Calculated properties

MACE-MPA-0 (machine-learned potential) predicts that Ge2BiSb3Te8 (space group Pm, #6) has a polycrystalline shear modulus in the Voigt-Reuss-Hill approximation of 9.54 GPa, a Young's modulus (Voigt–Reuss–Hill average) of 26.47 GPa, a Poisson's ratio (Voigt–Reuss–Hill average) of 0.387, a longitudinal sound velocity v_l (polycrystalline) of 2.780 km s⁻¹, a shear sound speed (polycrystalline) of 1.195 km s⁻¹ and a Debye characteristic temperature from elastic data of 128.1 K.
PET-OMAD-S (machine-learned potential) predicts that a Nb(W) center in MoWSe2Te2 (space group P3m1, #156) (1 in 4) (remark: doubtful: it includes the strain energy of another functional's geometry) has a substitutional energy of -1.30 eV.
PBEsol gives Si substituting for Ga in Cr3Ga (space group Pm-3n) (1 in 8) a substitutional energy of -1.30 eV.
PBE gives NiCo2Si6 (space group P-3m1, #164) a volume per atom of 13.0 Å3/atom.
PBE gives a Ge(Si) center (site 4 of 5) in NiCo4Si10 (space group C2/m, #12) (1 in 30) a unit-cell parameter a of 6.575 Å, a b lattice parameter of 3.801 Å, a lattice parameter c of 15.72 Å, an average of the 4 shortest interatomic distances from the doping site of 2.369 Å and a ΔV/V (per-atom volumes) of 0.559 %.
LDA gives a 2D sheet of 4H-SnS2 (2 layers) a conduction band minimum below the vacuum level of 5.62 eV. When SnS2 (P-3m1) is measured, the electron affinity is 4.24 eV.
HSE06 gives a 2D sheet of Bi3SbSeSTe4 (remark: doubtful) an E_vac − E_VBM of 5.58 eV.
PBE+D3 gives AlGa2PAs2(100) surface (space group I-4m2, #119) (4.0 Å film) a calculated bandgap of 1.69 eV.
PBE predicts that a Ge(Sb) center in pyrite-type AuSb2 (1 in 16) has an electronic DOS in a window of about ±0.4 eV centered on the Fermi energy of 0.430 states/eV per atom.
PET-OMat-S (machine-learned potential) gives AuYGe(11-20) surface (space group P63mc, #186) (4.5 Å film) a surface energy γ of 1.10 J m⁻².
PBE predicts that Al2Ga3P5(11-20) surface (space group R3m, #160) (5.8 Å film) has a surface energy γ of 0.86 J m⁻².
PBEsol predicts that CrCuS2(11-20) surface (space group R3m, #160) (6.9 Å film) has a workfunction of 4.88 eV.